Computed values

| Crystal | Symmetry | Method | Remark | Result |
|---|---|---|---|---|
| C₈H₂₈F₆N₂O₄V₂ | P-1 | rVV10 | - | net moment 0.04 μB per atom |
| RbAlBiH | P3m1 | SG4 | doubtful | mean electronic relative permittivity 11.74; long-wavelength refractive index (mean over directions) 3.427 |
| CoZr₄N₅ | I4/m | PET-OMat-S (machine-learned potential) | not the ground state | shear modulus (Hill average) 106.2 GPa; Young's modulus (Hill average) 276.1 GPa; elastic constant C11 386.4 GPa; elastic constant C12 172.7 GPa; elastic constant C13 123.5 GPa; elastic constant C33 454.6 GPa |
| wurtzite MgS | P63mc | HSE12s | - | computed smallest direct gap 4.606 eV |